Fe3IrP2 (space group Pmc21, #26)
functional: r2SCAN meta-GGA
Fe 3d partial density of states at the Fermi level per eV per Fe atom: 0.29
Ir 5d partial density of states at the Fermi level per eV per Ir atom: 0.23
P 3p partial density of states at the Fermi level per eV per P atom: 0.035

Sc3CrB7 (space group Cmcm, #63)
functional: r2SCAN meta-GGA
Sc 3d partial density of states at the Fermi level per eV per Sc atom: 0.33
Cr 3d partial density of states at the Fermi level per eV per Cr atom: 0.45
B 2p partial density of states at the Fermi level per eV per B atom: 0.070

Ba5Ca4 (space group I4/mmm)
functional: r2SCAN meta-GGA
Ba 5d partial density of states at the Fermi level per eV per Ba atom: 1.07
Ca 3d partial density of states at the Fermi level per eV per Ca atom: 0.55

ZrIrZn11 (space group C2/m, #12)
functional: r2SCAN meta-GGA
Zr 4d partial density of states at the Fermi level per eV per Zr atom: 1.17
Ir 5d partial density of states at the Fermi level per eV per Ir atom: 0.50
Zn 3d partial density of states at the Fermi level per eV per Zn atom: 0.009

YCu4In (space group F-43m, #216)
functional: r2SCAN meta-GGA
Y 4d partial density of states at the Fermi level per eV per Y atom: 0.059
Cu 3d partial density of states at the Fermi level per eV per Cu atom: 0.010
In 5s partial density of states at the Fermi level per eV per In atom: 0.00
In 5p partial density of states at the Fermi level per eV per In atom: 0.080

Ni15RhAl4 (space group P4/mmm)
functional: r2SCAN meta-GGA
Ni 3d partial density of states at the Fermi level per eV per Ni atom: 0.76
Rh 4d partial density of states at the Fermi level per eV per Rh atom: 1.03
Al 3p partial density of states at the Fermi level per eV per Al atom: 0.16

LaRh6Ge3As (space group P-6m2, #187)
functional: r2SCAN meta-GGA
La 5d partial density of states at the Fermi level per eV per La atom: 0.30
La 4f partial density of states at the Fermi level per eV per La atom: 0.049
Rh 4d partial density of states at the Fermi level per eV per Rh atom: 0.35
Ge 4s partial density of states at the Fermi level per eV per Ge atom: 0.036
Ge 4p partial density of states at the Fermi level per eV per Ge atom: 0.14
As 4s partial density of states at the Fermi level per eV per As atom: 0.057

CrRh9Pt2 (space group P4/mmm, #123)
functional: r2SCAN meta-GGA
Cr 3d partial density of states at the Fermi level per eV per Cr atom: 0.76
Rh 4d partial density of states at the Fermi level per eV per Rh atom: 1.22
Pt 5d partial density of states at the Fermi level per eV per Pt atom: 0.96

TiPtZn2 (space group P21/m, #11)
functional: r2SCAN meta-GGA
Ti 3d partial density of states at the Fermi level per eV per Ti atom: 0.92
Pt 5d partial density of states at the Fermi level per eV per Pt atom: 0.18
Zn 3d partial density of states at the Fermi level per eV per Zn atom: 0.010

Sr8Rh3NbO16 (space group I-42m)
functional: r2SCAN meta-GGA
Sr 4d partial density of states at the Fermi level per eV per Sr atom: 0.024
Rh 4d partial density of states at the Fermi level per eV per Rh atom: 1.20
Nb 4d partial density of states at the Fermi level per eV per Nb atom: 0.013
O 2p partial density of states at the Fermi level per eV per O atom: 0.15

ThAl3 (space group P63/mmc, #194)
functional: r2SCAN meta-GGA
Th 6d partial density of states at the Fermi level per eV per Th atom: 0.55
Th 5f partial density of states at the Fermi level per eV per Th atom: 0.59
Al 3p partial density of states at the Fermi level per eV per Al atom: 0.26

ZrTi4Rh5 (space group P4/mmm, #123)
functional: r2SCAN meta-GGA
Zr 4d partial density of states at the Fermi level per eV per Zr atom: 1.04
Ti 3d partial density of states at the Fermi level per eV per Ti atom: 1.16
Rh 4d partial density of states at the Fermi level per eV per Rh atom: 0.64

Ti4V3 (space group P21/m)
functional: r2SCAN meta-GGA
Ti 3d partial density of states at the Fermi level per eV per Ti atom: 0.80
V 3d partial density of states at the Fermi level per eV per V atom: 0.58

Ni (space group R-3m, #166)
functional: r2SCAN meta-GGA
Ni 3d partial density of states at the Fermi level per eV per Ni atom: 0.80

Zr2PTe (space group R3m, #160)
functional: r2SCAN meta-GGA
Zr 4d partial density of states at the Fermi level per eV per Zr atom: 0.87
P 3p partial density of states at the Fermi level per eV per P atom: 0.072
Te 5s partial density of states at the Fermi level per eV per Te atom: 0.021
Te 5p partial density of states at the Fermi level per eV per Te atom: 0.12

Y2MoMnSi2C (space group Cm, #8)
functional: r2SCAN meta-GGA
Y 4d partial density of states at the Fermi level per eV per Y atom: 0.54
Mo 4d partial density of states at the Fermi level per eV per Mo atom: 0.70
Mn 3d partial density of states at the Fermi level per eV per Mn atom: 0.64
Si 3p partial density of states at the Fermi level per eV per Si atom: 0.15
C 2p partial density of states at the Fermi level per eV per C atom: 0.095

Y4SnGeTe2 (space group I-4m2, #119)
functional: r2SCAN+rVV10
Y 4d partial density of states at the Fermi level per eV per Y atom: 0.15
Sn 5s partial density of states at the Fermi level per eV per Sn atom: 0.001
Sn 5p partial density of states at the Fermi level per eV per Sn atom: 0.18
Ge 4s partial density of states at the Fermi level per eV per Ge atom: 0.00
Ge 4p partial density of states at the Fermi level per eV per Ge atom: 0.13
Te 5s partial density of states at the Fermi level per eV per Te atom: 0.00

Sc6Ni5Rh (space group Cmmm)
functional: r2SCAN meta-GGA
Sc 3d partial density of states at the Fermi level per eV per Sc atom: 0.50
Ni 3d partial density of states at the Fermi level per eV per Ni atom: 0.48
Rh 4d partial density of states at the Fermi level per eV per Rh atom: 0.32

MgCu8Sn3 (space group P3m1, #156)
functional: r2SCAN meta-GGA
Cu 3d partial density of states at the Fermi level per eV per Cu atom: 0.075
Sn 5s partial density of states at the Fermi level per eV per Sn atom: 0.12
Sn 5p partial density of states at the Fermi level per eV per Sn atom: 0.36

Ba2CaSbO6 (space group R-3, #148)
functional: r2SCAN meta-GGA
Ba 5d partial density of states at the Fermi level per eV per Ba atom: 0.056
Ca 3d partial density of states at the Fermi level per eV per Ca atom: 0.017
Sb 5s partial density of states at the Fermi level per eV per Sb atom: 0.00
Sb 5p partial density of states at the Fermi level per eV per Sb atom: 0.008
O 2p partial density of states at the Fermi level per eV per O atom: 0.87

Sc2PdGa8 (space group P4/mmm, #123)
functional: r2SCAN meta-GGA
Sc 3d partial density of states at the Fermi level per eV per Sc atom: 0.44
Pd 4d partial density of states at the Fermi level per eV per Pd atom: 0.14
Ga 4s partial density of states at the Fermi level per eV per Ga atom: 0.084
Ga 4p partial density of states at the Fermi level per eV per Ga atom: 0.19

Mg2ZrAg3 (space group P4/mmm, #123)
functional: r2SCAN meta-GGA
Zr 4d partial density of states at the Fermi level per eV per Zr atom: 1.15
Ag 4d partial density of states at the Fermi level per eV per Ag atom: 0.047

CrCoB (space group Pnma, #62)
functional: r2SCAN meta-GGA
Cr 3d partial density of states at the Fermi level per eV per Cr atom: 0.69
Co 3d partial density of states at the Fermi level per eV per Co atom: 0.52
B 2p partial density of states at the Fermi level per eV per B atom: 0.13

UNp2F11 (space group Ibam, #72)
functional: r2SCAN+U
U 6d partial density of states at the Fermi level per eV per U atom: 0.005
U 5f partial density of states at the Fermi level per eV per U atom: 0.061
Np 6d partial density of states at the Fermi level per eV per Np atom: 0.019
Np 5f partial density of states at the Fermi level per eV per Np atom: 2.35
F 2p partial density of states at the Fermi level per eV per F atom: 0.028

Eu2PdZn (space group Pmc21, #26)
functional: r2SCAN meta-GGA
Eu 5d partial density of states at the Fermi level per eV per Eu atom: 0.60
Eu 4f partial density of states at the Fermi level per eV per Eu atom: 0.30
Pd 4d partial density of states at the Fermi level per eV per Pd atom: 0.11
Zn 3d partial density of states at the Fermi level per eV per Zn atom: 0.006

Y2S (space group P-3m1)
functional: r2SCAN+rVV10
Y 4d partial density of states at the Fermi level per eV per Y atom: 0.65
S 3p partial density of states at the Fermi level per eV per S atom: 0.057

Zr2Ti5Ni2Zn (space group P4/mbm, #127)
functional: r2SCAN meta-GGA
Zr 4d partial density of states at the Fermi level per eV per Zr atom: 1.08
Ti 3d partial density of states at the Fermi level per eV per Ti atom: 1.02
Ni 3d partial density of states at the Fermi level per eV per Ni atom: 0.29
Zn 3d partial density of states at the Fermi level per eV per Zn atom: 0.014

TaNb2B4 (space group Immm, #71)
functional: r2SCAN meta-GGA
Ta 5d partial density of states at the Fermi level per eV per Ta atom: 0.47
Nb 4d partial density of states at the Fermi level per eV per Nb atom: 0.54
B 2p partial density of states at the Fermi level per eV per B atom: 0.067

La8IrGa3 (space group P63mc, #186)
functional: r2SCAN meta-GGA
La 5d partial density of states at the Fermi level per eV per La atom: 0.53
La 4f partial density of states at the Fermi level per eV per La atom: 0.068
Ir 5d partial density of states at the Fermi level per eV per Ir atom: 0.14
Ga 4s partial density of states at the Fermi level per eV per Ga atom: 0.010
Ga 4p partial density of states at the Fermi level per eV per Ga atom: 0.28

Sc4Co2Ga5 (space group P2/m, #10)
functional: r2SCAN meta-GGA
Sc 3d partial density of states at the Fermi level per eV per Sc atom: 0.59
Co 3d partial density of states at the Fermi level per eV per Co atom: 0.47
Ga 4s partial density of states at the Fermi level per eV per Ga atom: 0.029
Ga 4p partial density of states at the Fermi level per eV per Ga atom: 0.35

LuMnGe2 (space group Cmmm, #65)
functional: r2SCAN meta-GGA
Lu 5d partial density of states at the Fermi level per eV per Lu atom: 0.36
Lu 4f partial density of states at the Fermi level per eV per Lu atom: 0.002
Mn 3d partial density of states at the Fermi level per eV per Mn atom: 0.50
Ge 4s partial density of states at the Fermi level per eV per Ge atom: 0.021
Ge 4p partial density of states at the Fermi level per eV per Ge atom: 0.19

LiIrIn2 (space group Fm-3m, #225)
functional: r2SCAN meta-GGA
Ir 5d partial density of states at the Fermi level per eV per Ir atom: 0.52
In 5s partial density of states at the Fermi level per eV per In atom: 0.036
In 5p partial density of states at the Fermi level per eV per In atom: 0.34